Calculated properties

* amorphous In-Ga-Zn-O (In:Ga:Zn = 5:1:6), O atom (bonded to 2 In and 2 Zn; 3.56 Å from the defect) at interstitial H (charge +1; as a hydroxyl; nearest metals Ga at 2.4 Å, In at 2.6 Å, Zn at 2.9 Å, In at 3.1 Å and In at 3.2 Å): r2SCAN (remark: not checked against measurements; a learned potential made the glass; without the cell's charged background, about 0.2 eV higher per unit of positive charge; with the core hole its sign may differ) O 1s binding energy shift in the initial-state approximation, relative to the O mean in the pristine film 0.21 eV, defect-induced initial-state shift in the O 1s binding energy of the same atom -0.03 eV
* amorphous In2O3, 8 non-hydroxyl O atoms (those within 4 Å of the defect) at interstitial H (charge -1; as a hydroxyl; nearest metals In at 2.7 Å, In at 2.8 Å, In at 2.9 Å, In at 3.2 Å and In at 3.7 Å): r2SCAN (remark: not checked against measurements; a learned potential made the glass; metals trap two of the electrons, and in HSE06 such forms are almost never as stable as charge +1; without the cell's charged background, about 0.2 eV higher per unit of positive charge) mean initial-state O 1s core-level shift (CLS) in binding energy vs. the same atoms without the defect 0.03 eV
* 4H-SiC (P63mc), Al on Si's site next to C on Si's site, 4H polytype, charge 0, spin 1/2, on the quasi-cubic site of Si and the quasi-cubic site of Si, about C1 symmetry, nucleus: C with 1 C at 1.59 Å, 2 Si at 1.94 Å and 1 Al at 2.16 Å, with the most spin: HSE06 principal ¹³C hyperfine coupling constant of smallest magnitude 3.45 MHz, middle principal component of the carbon-13 HFC tensor (ordered by magnitude) 4.44 MHz, largest-magnitude principal value of the ¹³C hyperfine tensor 125 MHz, core-polarization correction to the ¹³C Fermi-contact hyperfine coupling -46.9 MHz
* reactant complex of the gas-phase addition MoO2(acac)2 + SiH2Cl2 → MoO(SiH2ClO)(acac)2Cl, singlet; acac: acetylacetonate: r2SCAN-D4//ωB97X-D3(BJ) (remark: not checked against measurements) H − H(separated reactants) at 298 K -26.1 kJ/mol
* lone In adatom on pristine Si(100) (asymmetric dimers, p(2×2) periodicity): transition-state theory on r2SCAN+rVV10 (remark: this method missed its lab check on barriers; may depend on the cell and k-mesh) surface-diffusion hop rate per path, lowest-barrier direction, 25 °C 3.2e+07 s⁻¹, surface-diffusion hop rate per path, lowest-barrier direction, 100 °C 3.3e+08 s⁻¹, surface-diffusion hop rate per path, lowest-barrier direction, 250 °C 4.7e+09 s⁻¹, surface-diffusion hop rate per path, lowest-barrier direction, 400 °C 2e+10 s⁻¹
* amorphous ZrF$_4$, reaction Zr(OCH3)2* + F* + CH3OH(g) → Zr(OCH3)3* + HF(g) at a top Zr atom (originally bonded to 6 F), 1.39 nm² supercell: HSE06-D3(BJ)//r2SCAN+rVV10 (remark: not checked against measurements; a state may be metastable; one site of one small amorphous model) ligand uptake energy (negative = exothermic) 0.30 eV
* cubic diamond (C), Co$_{\mathrm{C}}$, spin state with total moment 0 μB for defect charge +1 and 1 μB for defect charge 0: r2SCAN (remark: such energies were too low in their lab check) classical (Franck-Condon) emission energy for radiative electron capture at charge +1 2.52 eV, vertical excitation energy from the defect level to the CBM, initial charge state 0 3.00 eV, vertical emission energy for radiative capture of a hole by the defect in charge state 0 1.36 eV, optical ionization energy (vertical) for hole detrapping from charge +1 1.84 eV
* bare tetragonal SrTiO3(001), SrO-ended, ordered monolayer of the thiol C6H6S (R-SH → RS* + H*, R = phenyl, H* on a surface anion), 3.3 molecules per square nanometre, with 1 in the computational cell: rev-vdW-DF2 (remark: this kind of calculation missed its lab check; such changes were mostly too negative) vacuum level shift ΔE$_{vac}$ on coating, excluding band bending 2.92 eV
* Sr:Hf$_{0.5}$Zr$_{0.5}$O$_2$ in the antipolar Pbca phase, 3.12 cation% Sr, with compensating V_O on 1.56% of O sites, on a (001) polar-phase template at +3% epitaxial strain, in its own energetically favored orientation, one Zr$_{16}$Hf$_{15}$SrO$_{63}$ quasirandom configuration: r2SCAN+rVV10 (remark: not checked against measurements) calculated band-gap energy (counting any defect levels) 4.35 eV
* originally bare wurtzite ZnO(10$\bar{1}$0) on which O has been replaced by 2 Cl at 4.5 per nm², recoil ejection of ZnCl from the surface, single trajectory, E$_{recoil}$ = 9.182 eV, ZnCl with its bridging ligands kicked collectively along the outward normal, 1 Zn–O + 2 Zn–Cl + 1 Cl–Zn bonds to the surface, Zn depth 1.23 Å below the top atom, cell area 1.34 nm², 0 K, leaving fragment = kicked atoms + ligands still attached − any lost: r2SCAN molecular dynamics (remark: may be off, as the trajectory didn't conserve energy well) kinetic energy of the departing fragment along the surface normal at t = 108.59 fs 2.31 eV, kinetic energy of the departing fragment along the surface normal at t = 135.1 fs 1.04 eV, kinetic energy of the departing fragment along the surface normal at t = 186.58 fs 0.36 eV, kinetic energy of the departing fragment along the surface normal at t = 240.42 fs 0.46 eV, kinetic energy of the departing fragment along the surface normal at t = 303.41 fs 0.13 eV
* (101) face of α-cristobalite (SiO$_2$) bearing 4.9 single silanols (≡Si–OH) per square nanometre, reaction O-Si(OEt)3* + H2O2 → O-Si(OEt)2(OOH)* + EtOH (co-reactant's ligand exchange; following O-H* + Si(OEt)4 → O-Si(OEt)3* + EtOH; the grafted Si is bonded to one O of the surface), cell area 1.63 nm²: HSE06-D3(BJ)//r2SCAN+rVV10 with a ωB97M-V cluster correction (remark: r2SCAN+rVV10 missed its lab check on barriers; a lower path may exist) energy barrier, largest rise from a minimum to a saddle point 1.26 eV, transition state energy E$_{TS}$ referenced to the non-interacting reactants 0.62 eV, reverse activation energy (largest rise from a minimum to a saddle point) 0.98 eV, overall E$_a$ (max. rise from any state to a later state, incl. desorption) 1.26 eV
* zinc-blende GaP (F-43m), N on P's site next to a vacancy of P, charge -1, C1 symmetry, local vibrational mode: the 3rd highest of 3: r2SCAN harmonic wavenumber shift Δν for ¹⁵N-for-¹⁴N substitution at the defect's nitrogen atom -12.4 cm-1
* underdense amorphous InGaZnO$_4$ of density 5.24 g/cm³, mean spectrum of 8 random O atoms, quenched, defect-free, sample ID 6, 1 eV broadening applied, energy calibrant: measured ZnO peak: LAK with a full core hole on r2SCAN geometries (remark: not checked against measurements; a learned potential made the glass) oxygen K-edge photoabsorption cross section at peak 1 of 2 0.97 Mb, σ$_{peak}$ (O K-edge, 2nd of 2 peaks) 0.96 Mb
* baddeleyite (ZrO$_2$), F$_{\mathrm{O}}$, Wyckoff position 4e, coordinated by 3 Zr and 1 O at an average distance of 2.21 Å: HSE06 (remark: this method missed its lab check on levels) FWHM at 300 K of the luminescence from hole capture by a centre of charge 0 0.61 eV
* amorphous gallium-zinc oxide (1:5 Ga:Zn), O atom (bonded to 1 Ga and 3 Zn; 3.25 Å from the defect) at interstitial H (charge +1; as a hydroxyl; nearest metals Ga at 2.4 Å, Zn at 2.4 Å, Zn at 2.5 Å, Ga at 2.6 Å and Zn at 2.7 Å): r2SCAN (remark: not checked against measurements; a learned potential made the glass; without the cell's charged background, about 0.2 eV higher per unit of positive charge; with the core hole its sign may differ) O 1s binding energy shift in the initial-state approximation, relative to the O mean in the pristine film 0.21 eV, defect-induced initial-state shift in the O 1s binding energy of the same atom 0.15 eV
* SiO$_2$-on-GaN heterostructure with (1$\bar{1}$00) substrate orientation, Ga atom (bonded to 1 H at 1.54 Å and 3 N at 1.96 to 2.01 Å; bonded to the added H; 0.7 Å into the GaN from the interface) at an N vacancy with added 2 H (charge +1; 0.3 Å into the amorphous SiO2 from the interface) in a stack: HSE06 (remark: one small model of the interface; atoms move off their sites; a lower structure may be missing) Ga IAO charge (ground state) 0.67 e
* β-Ga2O3 (C2/m), Li on Ga's site next to S on O's site, charge +1, spin 1/2, on the Ga site with 4 O at a mean 1.84 Å and the O site with 3 Ga at a mean 1.91 Å, about C1 symmetry, nucleus: S with 1 O at 1.59 Å, 1 Ga at 2.38 Å and 1 Li at 2.47 Å, part of the defect and with the most spin: HSE06 (remark: this charge is never the stable one; the isotropic part lacks core polarization) ³³S A-tensor eigenvalue with the smallest absolute value -36.8 MHz, sulfur-33 hyperfine interaction principal value of second-largest magnitude -42.0 MHz, ³³S principal hyperfine coupling constant of largest magnitude 181 MHz
* the reaction N2O* → N2* + O* on Ru(0001) precovered with 1.3 dmbd per nm², 1.59 nm² cell, dmbd: 2,3-dimethylbutadiene: rev-vdW-DF2 (remark: this method missed its lab check on clean surfaces' barriers; the clean surface's value is doubtful; the clean surface's cell may differ in width) ΔE$_a$,app (covered − clean), with gas-phase reference states 0.00 eV
* wurtzite GaN (P6$_3$mc, #186), Sc$_{\mathrm{Ga}}$–Mn$_{\mathrm{Ga}}$ pair, charge +2, spin 1, about Cs symmetry, nucleus: Ga with 4 N at 1.92 to 2.04 Å, 3.21 Å from the atom with the most spin, mean of 2 alike: HSE06 ⁶⁹Ga nuclear quadrupole coupling eQV_zz/h 29.2 MHz, electric field gradient asymmetry parameter 0.11, spin density integrated over the atom's Voronoi cell 0.008 electrons, spin-up minus spin-down s occupation in the atom's PAW sphere 0.003 electrons, atomic p spin population ρ$_p$ (PAW sphere) 0.006 electrons
* ordered Mg$_{0.25}$Zn$_{0.75}$Se (P$\bar{4}$3m, #215), P$_{\mathrm{i}}$, ordered alloy: DD-RSH-CAM nearest-neighbor P-Se distance (charge state +1) 2.29 Å, nearest-neighbor P-Se distance (charge state 0) 2.18 Å, nearest-neighbor P-Se distance (charge state -1) 2.26 Å
* hydroxylated rutile SnO$_2$(110) with surface densities of 4.7 terminal and 4.7 bridging OH per nm², C atom (in C2H6Al; bonded to 3 H and Al; one of 2 alike) of the adsorbed product of the step O-H* + AlMe3 → O-AlMe2* + CH4, 0.78 nm⁻² coverage: r2SCAN on r2SCAN+rVV10 geometries (remark: the product may have lower forms) ground-state q$_{Bader}$(C) -0.74 e, q$_{Bader}$(C) with the core hole (hole charge included) -1.38 e, increase in the adsorbate's Bader electron population with the core hole (an overestimate of the charge transfer) 0.11, CLS_max − CLS_min for C 1s over like atoms (initial state) 0.14 eV
* AlN(10-10), with one F on each top Al and one H on each top N, Si atom (in ClH2Si; bonded to 2 H and Cl, and to F of the surface) of reacted SiH2Cl2 (split into ClFH2Si (with F from the slab, with no bond to the surface) and Cl (on Al)), 1.08 nm⁻² coverage: r2SCAN on r2SCAN+rVV10 geometries (remark: other products may be lower) ground-state q$_{Bader}$(Si) 2.86 e, q$_{Bader}$(Si) with the core hole (hole charge included) 2.32 e, increase in the adsorbate's Bader electron population with the core hole (an overestimate of the charge transfer) 0.19
* a bilayer of PtSSe (Se-Pt-S from the bottom) on SnS2 in AbC AcB stacking, sites lettered from the bottom, anions in capitals, strained to a common lattice: r2SCAN+rVV10 (remark: not checked against measurements) vertical distance between the nearest atomic planes of adjacent layers 3.111 Å, potential step ΔV (upper minus lower vacuum) -703.6 mV, interlayer shear mode of rigid layers 16.9 cm-1, rigid-layer LBM frequency 29.3 cm-1, areal density of electrons transferred from the bottom to the top layer -1.72 ×10¹² cm⁻²
* a shorted capacitor of polar (Pca21) Hf0.5Zr0.5O2 (111) between Pt(111) electrodes, 6 cation planes thick, ordered alloy, fcc Pt strained to fit the film, abrupt single-domain model, polarization counted from cubic fluorite, with W in place of all the outermost cations and 1 O added for each outermost cation at its top interface, polarized toward the top interface: r2SCAN+rVV10 (remark: not checked against measurements; an electrode reconstructed; the film became distorted at an interface) out-of-plane electric field E$_{film}$ (negative if opposed to the polarization P) -3.4 MV/cm